DFT results

HSE06 hybrid DFT gives tetragonal Ni2 Si2 Ti1 (No. 139) (remark: without LO-TO splitting) a highest optical phonon frequency at Γ of 559 cm-1. r²SCAN+D3(BJ) gives Ta3NbS8 (R-3m) (on the lattice of Ta3NbSe8) (remark: without LO-TO splitting) a highest optical phonon frequency at Γ of 358 cm-1.